Q: What does HSE06 ΔSCF on r2SCAN+rVV10 geometries give for a surface Hf atom (bonded to 7 O, and to F of the adsorbate; 2.4 Å below the adsorbate-free surface's top heavy atom) beside reacted F2 (split into 2 × F (on Hf)) on hydroxylated monoclinic HfO2(-111) slab carrying 2.3 terminal OH groups, 2.3 bridging OH groups and 2.3 H2O molecules per square nanometer of surface (surface coverage 0.76 nm⁻²) (remark: its lab check passed, but had no case like this; its calibration, in a metal, may not carry over; other products may be lower; less sure for a transition metal in a compound)?
A: The Hf 4f7/2 BE (vs. E_vac of the adsorbate-free surface, one-point calibration to experiment) is 21.14 eV.